DFT results

PBE predicts that NbMoO4 (space group No. 14) has an average bond length from Nb to its 6 closest atoms of 2.051 Å. mBJ gives Sb substituting for Pb in tetragonal PbTiO3 (space group P4mm) (25% Sb) a net μ_spin per cell of 1 μB and a maximum atom-resolved spin moment of 0.257 μB. PBEsol predicts that Ga(Zn) (next to 4 S) in ordered Mg0.25Zn0.75S0.75Se0.25 (space group No. 160) (substitution level 1/12) has a ΔE_sub of 1.4 eV. PBEsol gives the (001) surface of Ta3Ge4Si2 (space group C222) (20.0 Å film) a vacuum work function of 4.4 eV. PBEsol predicts that ordered Cd0.25Mg0.75Se0.25S0.75 (space group No. 25) has a modulus of rigidity (Hill average) of 17.26 GPa, a Young's modulus (Voigt–Reuss–Hill average) of 46.95 GPa, a highest Gamma-point phonon wavenumber of the calculated cell of 349.2 cm-1, a Poisson's ratio (Hill) of 0.361, a longitudinal wave speed c_L in a polycrystal of 5.025 km/s and a v_t (polycrystal) of 2.346 km/s. PBEsol+D3 gives In2BAs3 (space group No. 156) an average DOS within approximately ±0.2 eV of the Fermi level of 0.063 states/eV per atom. PBE predicts that Ge(Al) (site 1 of 5) in InAl5N6 (space group No. 156) (substitution level 1/20) (remark: doubtful: it includes the strain energy of another functional's geometry) has a ΔE_sub of 3.4 eV. LDA predicts that a (0001)-oriented surface of beta-Si3N4 (space group No. 176) (slab thickness = 5.9 Å) has an electron affinity χ of 4.2 eV. As measured, Si3N4 (amorphous) has an electron affinity of 2.1 eV. BLYP predicts that a (010)-oriented surface of MgSi (space group No. 2) (slab thickness = 5.8 Å) has a vacuum work function of 2.9 eV. LDA gives a (001)-oriented surface of monoclinic Ag2CO3 (slab thickness = 9.8 Å) (remark: doubtful: it includes the strain energy of another functional's geometry) a γ_surf of 0.7 J/m^2. B3LYP predicts that Bi substituting for Sn in SnSiO4 (space group Cmmm) (under +1% of biaxial strain in the (001) plane ({001} on the underlying tetragonal axes), 1 in 4) (remark: doubtful) has a net μ_spin per cell of 0.000 μB and a maximum atom-resolved spin moment of 0.000 μB. HSE06 gives layered hexagonal AlN (space group P63/mmc) a computed maximum gap around the Fermi energy of 4.518 eV and a computed E_gap (HOMO-LUMO) of 4.518 eV. Measurements on AlN (2H, P63mc) find a band gap of 6.2 eV (direct). PBE gives a (010)-oriented surface of monoclinic ZrO2 (slab thickness = 7.9 Å) a mean NN distance of 2.021 Å, a vertical distance between the film's topmost and bottommost nuclei of 6.824 Å and a shortest interatomic distance d_min of 1.924 Å. PBEsol predicts that a (110)-oriented surface of TaVC2 (space group No. 123) (slab thickness = 10.8 Å) has an average DOS within approximately ±0.2 eV of the Fermi level of 0.528 states/eV per atom. PET-OMAD-S (machine-learned potential) predicts that the (100) surface of IrAgSi2 (space group Pmn21) (3.6 Å film) has a γ_surf of 1.3 J/m^2. HSE06@PBE gives a (110)-oriented slab of LiI (approximately 11 Å thick, with Cl on the outermost I sites) a computed lowest direct band-gap energy E_dir of 3.772 eV. PBEsol predicts that Sn(As) in ordered Ru2As0.5P0.5 (space group No. 99) (substitution level 1/4) has an average DOS within approximately ±0.4 eV of the Fermi level of 0.997 states/eV per atom. LDA gives Pd(i)^0 in Sr2PdO3 (space group No. 71) (relative to the pure elements, supercell of 30 atoms) (remark: doubtful: it includes the strain energy of another functional's geometry) an energy of formation of 2.7 eV. r2SCAN+rVV10 gives La2Zn17 (space group No. 166) an average DOS within approximately ±0.4 eV of the Fermi level of 0.249 states/eV per atom. PBEsol gives a (100)-oriented surface of TiAu2 (space group No. 139) (slab thickness = 6.8 Å) an average DOS within approximately ±0.2 eV of the Fermi level of 0.994 states/eV per atom, a spin polarization ratio near the Fermi energy of 45.30 % and a maximum atom-resolved spin moment of 0.956 μB. rev-vdW-DF2 gives a sheet of 3R-WS2 (space group R3m) (2 layers) (remark: doubtful) an electron affinity χ of 4.0 eV. PBE predicts that a neutral Li interstitial in WSiC2 (space group P3m1) (32-atom cell) has an average DOS within approximately ±0.4 eV of the Fermi level of 0.325 states/eV per atom. PBE+D3(BJ) gives Pb(Hg) (8-fold site) in Li4MgHg2Ge (space group No. 160) (substitution level 1/8) an average DOS within approximately ±0.4 eV of the Fermi level of 0.223 states/eV per atom. LDA predicts that a (11-20)-oriented surface of ordered Na0.5Li2.5P (space group No. 156) (slab thickness = 4.3 Å) has an electron affinity χ of 2.4 eV. LDA predicts that As(Se) in ordered WS1.75Se0.25 (space group No. 156) (substitution level 1/4) (remark: doubtful: it includes the strain energy of another functional's geometry) has a ΔE_sub of 1.6 eV. PBE gives Y substituting for La in LaIn3 (space group Pm-3m) (1 in 8) an average DOS within approximately ±0.4 eV of the Fermi level of 0.453 states/eV per atom. PBE gives a (010)-oriented surface of Fe2SbAsS2 (space group No. 7) (slab thickness = 17.4 Å) (remark: doubtful) a γ_surf of 1.0 J/m^2. PBE0@PBE predicts that GaAl2P3 (space group No. 44) has a computed band gap of 2.9 eV. PBE predicts that the (11-20) surface of Sn2GeSeTe2 (space group P3m1) (4.3 Å film) has a valence band maximum below the vacuum level of 4.8 eV. PBEsol predicts that InAlS3 (space group No. 161) has an elastic Debye temperature θ_D of 383.7 K. r2SCAN+rVV10 gives a (111)-oriented surface of L12 MnPt3 (space group No. 221) (slab thickness = 8.9 Å) (remark: doubtful) an average DOS within approximately ±0.2 eV of the Fermi level of 0.826 states/eV per atom. PBEsol gives V(Cd)^0 in defect chalcopyrite CdGa2Te4 (relative to the pure elements, supercell of 35 atoms) (remark: doubtful) an energy of formation of 2.1 eV.